Simulation summary

* ordered Si0.75Ge0.25O2 (P-4): PET-OMAD-S+D3(BJ) (machine-learned potential) average volume per atom 14.6 Å^3/atom